Computed values

[DFT (r2SCAN)] B20-type manganese monogermanide, Sb in dilute solid solution (remark: it replaces Ge): heat of solution at saturation = 0.79 eV, change of volume = 11.4 Å³ per solute atom
[DFT (r2SCAN)] ZrGe₂ (zirconium digermanide) (Cmcm), P in dilute solid solution (remark: it replaces Ge): heat of solution at saturation = 1.13 eV, change of volume = -2.6 Å³ per solute atom
[DFT (r2SCAN)] Ti₃Rh₂In₃ (P6̄2m), Mn in dilute solid solution (remark: it replaces In): heat of solution at saturation = 0.52 eV, change of volume = -3.8 Å³ per solute atom, solute moment = 4.1 μB
[DFT (r2SCAN)] Ta₂Si (ditantalum silicide) (I4/mcm), dilute B substitutional on Si (BSi): heat of solution at saturation = 0.62 eV, change of volume = -7.0 Å³ per solute atom